{"formula": "YGaO3", "sg": "R32", "case": "R32 order with 57% unlike pairs", "xc": "PBEsol", "energy relative to the R32 order with 71% unlike pairs [meV/atom]": -1.484}